According to DFT (PBE), the trigonal Mg2CdZnO4 (11-20) surface (space group P3m1) (6.6 Å thin film) (remark: doubtful: it includes the strain energy of another functional's geometry) has a surface energy of 0.96 J/m².
At the PET-OMAD-S+D3(BJ) (machine-learned potential) level, the rhombohedral CdZn4S4Te (11-20) surface (space group R3m) (6.0 Å thin film) shows a surface energy of 0.63 J/m².
According to DFT (LDA), the tetragonal TiNbO4 (100) surface (space group P-421m) (9.4 Å thin film) has a surface energy of 1.10 J/m².
According to DFT (PBEsol), the monoclinic Ge2Sb2Te5 (010) surface (space group Cm) (6.0 Å thin film) has a surface energy of 0.18 J/m².